RhCo4 (space group R-3m), (10-11) surface, 4.4 Å film by r2SCAN → γ$_{surf}$ 2.44 J/m^2
ordered Al$_{0.5}$In$_{0.5}$N (space group No. 65) by PET-MAD-S 1.6 (machine-learned potential) → K$_0$ 164 GPa